reaction Co(tmeda)Cl2(g) + 3 Si2Cl6(g) → CoSi(s) + tmeda(g) + 5 SiCl4(g), tmeda: tetramethylethylenediamine by rev-vdW-DF2 (remark: this method missed its lab check, putting depositions too far uphill) -> E$_{elec}$(products) − E$_{elec}$(reactants) -2.34 eV, Gibbs reaction energy at 200 °C, all gases at 1 bar each -3.50 eV, Gibbs reaction energy at 300 °C, all gases at 1 bar each -3.69 eV, Gibbs reaction energy at 400 °C, all gases at 1 bar each -3.88 eV